First-principles data

Compound & Symmetry & Theory & Remark & Product ρλ of resistivity and mean free path (constant mean free path) [×10⁻¹⁶ Ω m²] \\
\hline
δ′-Al3Li & Pm-3m & RPBE & not checked against measurements & 8.17 \\